Ca3EuMn2O8 (P4mm); hybrid DFT (HSE06); max abs(m) in Eu atomic spheres 6.12 μ_B; max abs(m) in Mn atomic spheres 2.95 μ_B
CaFeRhAs2 (I-4m2); DFT (r2SCAN); Fe 3d PDOS per atom integrated over occupied states 6.8; iron 3d band centre (filled states only, Fermi level at zero) -2.71 eV; Rh 4d PDOS per atom integrated over occupied states 8.5; rhodium 4d band centre (filled states only, Fermi level at zero) -3.03 eV; As 4s PDOS per atom integrated over occupied states 1.7; arsenic 4s band centre (filled states only, Fermi level at zero) -12.10 eV
C19H14IN (P-1, #2); r2SCAN+rVV10; zz component of the N electric-field-gradient tensor in its principal axis system -4.79 ×10²¹ V/m²; asymmetry parameter of the electric field gradient at N 0.19; N NQCC (absolute value) 2.37 MHz; highest pure quadrupole resonance frequency of nitrogen 1.89 MHz; zz component of the I electric-field-gradient tensor in its principal axis system 107 ×10²¹ V/m²; asymmetry parameter of the electric field gradient at I 0.14
FeAsP (Pmn21, #31); r2SCAN with spin–orbit coupling; spin splitting ΔEVB 0.00 meV; SOC-induced conduction-band spin splitting 5 meV
Tl3PaGe2Te6 (C2/m); r2SCAN+rVV10; average Bader volume per Tl atom 32.0 Å^3; average Bader volume per Pa atom 22.5 Å^3; average Bader volume per Ge atom 20.4 Å^3; average Bader volume per Te atom 38.6 Å^3
CaPd2GeSi (P4/nmm, #129); DFT (r2SCAN); shear modulus G 32.8 GPa; elastic modulus 89.5 GPa; Poisson's ratio σ 0.36; density ρ 6.49 g/cc; B 108 GPa; universal anisotropy 0.44
Cu4Au3Al (Immm); DFT (r2SCAN); L* value 84; CIELAB a* (+ red, − green) 7; colour coordinate b* 15; C* value in CIELAB color space 16
Sn2P (Cmcm, #63); DFT (r2SCAN); spectral width of the hyperbolic regime 0.00 eV; avg. Im ε_inter for λ from 800 to 2500 nm 61
BaAc2Mn2O7 (I4/mmm, #139); r2SCAN+U; ΔEf -3.00 eV atom⁻¹
Bi14WO24 (P1, #1); DFT (r2SCAN); density ρ 8.70 g/cc
PaCoAu (Cmcm, #63); DFT (r2SCAN); ε2^inter(3 eV) 21; ε2^inter(5 eV) 11
NbMn (Pm-3m, #221); DFT (r2SCAN) (remark: metallic, and in good metals electrons carry most of the heat); ratio of bulk modulus to shear modulus 2.19; speed of longitudinal sound waves 6.58 km s⁻¹; shear-wave speed cs 3.51 km s⁻¹; average sound speed v_avg 3.92 km s⁻¹; Debye temperature θD 482 K; minimum lattice thermal conductivity 1.3 W m-1 K-1